DFT results

| formula | system | functional | remark | result |
|---|---|---|---|---|
| bare Cu(111) surface | reaction Ru(PhEt)(Et-chd) → Ru(PhEt)* + Et-chd* (Ru(PhEt)(Et-chd) = (1-ethyl-1,4-cyclohexadiene)(ethylbenzene)ruthenium) at a full inhibitor layer of butanethiol (bound by BuSH → C4H9S* + ½ H2; 6.1 per nm²), 1.48 nm² cell | rev-vdW-DF2//r2SCAN+rVV10 | not checked against measurements; a structure isn't fully relaxed; a surface atom is drawn up, over an unknown barrier; from a constrained structure, not a true saddle; its electronic state is in doubt | transition-state energy relative to the separated reactants 4.18 eV; barrier height measured from the adsorbed state 4.74 eV; shift of the transition-state energy by the inhibitor, inhibited less uninhibited surface, each at its best site 3.97 eV |
| bare TiN(100) | reaction [C6H13S]* + Mo(CO)6 → [C6H13S]Mo(CO)5* + CO at a full inhibitor layer of hexanethiol (bound by HexSH → C6H13S* + ½ H2; 5.6 per nm²), less one molecule per cell,, 1.78 nm² cell | r2SCAN+rVV10 | not checked against measurements; a higher saddle may lie on the way; from a constrained structure, not a true saddle | transition-state energy relative to the separated reactants 2.29 eV; barrier height measured from the adsorbed state 2.84 eV |
| bare W(110) surface | reaction HfCl4 → HfCl3* + Cl* at a full inhibitor layer of (dimethylamino)dimethyl(3,3,3-trifluoropropyl)silane (bound by SiMe2(C2H4CF3)(NMe2) → SiC6H13NF3* + CH3*; 1.3 per nm²), 1.48 nm² cell | optB88-vdW//r2SCAN+rVV10 | not checked against measurements; the inhibitors move aside, over an unknown barrier | transition-state energy relative to the separated reactants -1.46 eV; barrier height measured from the adsorbed state 0.16 eV; shift of the transition-state energy by the inhibitor, inhibited less uninhibited surface, each at its best site 0.98 eV; reaction energy to the adsorbed products, relative to the separated reactants -1.59 eV |
| bare Ru(0001) surface | reaction [C2H4S2]H* + Hf(NMe2)4 → [C2H4S2]Hf(NMe2)3* + HNMe2 (Hf(NMe2)4 = tetrakis(dimethylamido)hafnium) at a full inhibitor layer of 1,2-ethanedithiol (bound by ethanedithiol → C2H5S2* + ½ H2; 3.2 per nm²), less one molecule per cell,, 1.57 nm² cell | rev-vdW-DF2//r2SCAN+rVV10 | not checked against measurements | transition-state energy relative to the separated reactants -0.61 eV; barrier height measured from the adsorbed state 0.34 eV; reaction energy to the adsorbed products, relative to the separated reactants -1.77 eV; ΔE_r for non-interacting reactants going to non-interacting products -1.28 eV |
| amorphous SiO2 with 4.1 OH per nm² | reaction O-H* + CoCp(CO)2 → O-Co(CO)2* + CpH (CoCp(CO)2 = dicarbonyl(cyclopentadienyl)cobalt) at a full inhibitor layer of (dimethylamino)trimethylsilane (bound by SiMe3(NMe2) + H* → SiC3H9* + C2H7N; 2.8 per nm²), less one molecule per cell,, 1.45 nm² cell | optB88-vdW//r2SCAN+rVV10 | not checked against measurements; one patch of a glass that a learned potential made; the slab has a lower form | transition-state energy relative to the separated reactants 1.34 eV; barrier height measured from the adsorbed state 2.18 eV; shift of the transition-state energy by the inhibitor, inhibited less uninhibited surface, each at its best site 0.54 eV; reaction energy to the adsorbed products, relative to the separated reactants 0.51 eV; ΔE_r for non-interacting reactants going to non-interacting products 1.53 eV |
| clean tungsten-terminated WC(0001) | reaction HfCl4 → HfCl3* + Cl* at a full inhibitor layer of aniline (bound by aniline → C6H6N* + ½ H2; 3.4 per nm²), 0.88 nm² cell | r2SCAN+rVV10 | not checked against measurements; the inhibitors move aside, over an unknown barrier; the layer has a lower form | transition-state energy relative to the separated reactants 0.16 eV; barrier height measured from the adsorbed state 1.12 eV; reaction energy to the adsorbed products, relative to the separated reactants -2.05 eV |
| amorphous HfO2 with 6.7×10¹⁴ OH/cm² | reaction [C4H9S]* + HfCpCl3 → Cl* + [C4H9S]Hf(C5H5)Cl2 (HfCpCl3 = trichloro(cyclopentadienyl)hafnium) at a full inhibitor layer of butanethiol (bound by BuSH + OH* → C4H9S* + H2O; 3.3 per nm²), less one molecule per cell,, 1.19 nm² cell | HSE06-D3(BJ)//r2SCAN+rVV10 | not checked against measurements; an unconfirmed saddle; one patch of a glass that a learned potential made | transition-state energy relative to the separated reactants -0.53 eV; barrier height measured from the adsorbed state 1.14 eV |
| amorphous Al2O3 with 7.2×10¹⁴ OH/cm² | reaction O-[C5H10F3Si]* + MoO2Cl2 → O-MoO2Cl* + [C5H10F3Si]Cl at a full inhibitor layer of (dimethylamino)dimethyl(3,3,3-trifluoropropyl)silane (bound by SiMe2(C2H4CF3)(NMe2) + H* → SiC5H10F3* + C2H7N; 1.8 per nm²), less one molecule per cell,, 1.11 nm² cell | optB88-vdW//r2SCAN+rVV10 | not checked against measurements; one patch of a glass that a learned potential made; the slab has a lower form | transition-state energy relative to the separated reactants 0.08 eV; barrier height measured from the adsorbed state 1.61 eV; reaction energy to the adsorbed products, relative to the separated reactants -1.07 eV; ΔE_r for non-interacting reactants going to non-interacting products -0.23 eV |
| Mo(110) with a (2×1) overlayer of 0.5 ML O in threefold hollow sites | reaction Ru(EtCp)2 → C14H17Ru* + H* (by C-H scission, on the surface's metal atoms; Ru(EtCp)2 = bis(ethylcyclopentadienyl)ruthenium) at a full inhibitor layer of butanethiol (bound by BuSH → C4H9S* + ½ H2; 5.0 per nm²), 1.82 nm² cell | r2SCAN+rVV10 | not checked against measurements; a structure isn't fully relaxed; from a constrained structure, not a true saddle | transition-state energy relative to the separated reactants 3.26 eV; barrier height measured from the adsorbed state 4.09 eV; shift of the transition-state energy by the inhibitor, inhibited less uninhibited surface, each at its best site 3.69 eV |
| hydroxylated wurtzite ZnO(0001), with 5.6 bridging OH per nm² | reaction MoO2Cl2 → MoO2Cl* + Cl* at a full inhibitor layer of (dimethylamino)trimethylsilane (bound by SiMe3(NMe2) + H* → SiC3H9* + C2H7N; 2.8 per nm²), less one molecule per cell,, 1.44 nm² cell | HSE06-D3(BJ)//r2SCAN+rVV10 | not checked against measurements; the polar slab has an unscreened field | transition-state energy relative to the separated reactants -2.12 eV; barrier height measured from the adsorbed state 0.44 eV; shift of the transition-state energy by the inhibitor, inhibited less uninhibited surface, each at its best site 1.54 eV; reaction energy to the adsorbed products, relative to the separated reactants -2.94 eV |
| OH-terminated a-WO3 (4.1 OH/nm²) as a model for tungsten native oxide | reaction O-[C5H13O2Si]* + MoO2Cl2 → O-MoOCl2(O[C5H13O2Si])* at a full inhibitor layer of trimethoxy(propyl)silane (bound by Si(nPr)(OMe)3 + H* → SiC5H13O2* + CH4O; 2.0 per nm²), less one molecule per cell,, 1.46 nm² cell | optB88-vdW//r2SCAN+rVV10 | not checked against measurements; from a constrained structure, not a true saddle; one patch of a glass that a learned potential made | transition-state energy relative to the separated reactants 0.90 eV; barrier height measured from the adsorbed state 1.82 eV |